Simulation summary

compound & symmetry & system & functional & remark & result \\
\hline
Al1 H6 I1 O4 & C2/c & Se atom occupying an I lattice site ($\mathrm{Se_{I}}$), 1 of 4 replaced & HSE06 & - & lattice constant a 9.483 Å; lattice constant b 13.65 Å; lattice constant c 5.212 Å; mean distance from the doped site to its 6 nearest neighbours 2.564 Å; change in volume per atom -2.834 % \\
Al1 Na1 P2 Se6 & C2 & two-dimensional structure, 3L & HSE06+D3 & - & cleavage energy 0.20 J/m² \\
F8 Ge2 V1 & C2/m & - & r²SCAN+D3(BJ) & doubtful & theoretical widest gap near the Fermi level 1.253 eV \\
Mg2 Pd3 Sc3 & P6$_3$/mcm & Lu atom occupying a Sc lattice site ($\mathrm{Lu_{Sc}}$), 1 of 12 replaced & MACE-MPA-0 (machine-learned potential) & - & substitution energy -0.14 eV \\